DFT results

At the SevenNet-l3i5 (machine-learned potential) level, YSe [F-43m] shows an energy relative to the rock-salt phase of 503.4 meV/atom.
According to DFT-HSE06, wurtzite HgSe [P6₃mc] (remark: doubtful: it includes the strain energy of another functional's geometry) has an energy relative to the rock-salt phase of -212.3 meV/atom.
According to PET-MAD-S 1.6 (machine-learned potential), RaO [F-43m] has an energy relative to the rock-salt phase of -25.11 meV/atom.
According to LDA (VWN), NpP [P-6m2] (remark: doubtful: it includes the strain energy of another functional's geometry) has an energy relative to the rock-salt phase of 285.5 meV/atom.
According to rSCAN, TiC [P-6m2] (remark: doubtful: it includes the strain energy of another functional's geometry) has an energy relative to the rock-salt phase of 734.7 meV/atom.
At the WC level, BiTe [P6₃/mmc] (remark: doubtful: it includes the strain energy of another functional's geometry) shows an energy relative to the rock-salt phase of 219.3 meV/atom.
At the TPSS level, NbC [P63/mmc] (remark: doubtful: it includes the strain energy of another functional's geometry) shows an energy relative to the rock-salt phase of 16.84 meV/atom.
At the PET-MAD-S 1.6 (machine-learned potential) level, KAt [P6₃/mmc] shows an energy relative to the rock-salt phase of 83.94 meV/atom.
According to DFT (LDA), α-GeS (remark: doubtful: it relaxed to a cell whose proportions differ from the given one's by over 8%) has an energy relative to the rock-salt phase of -13.93 meV/atom.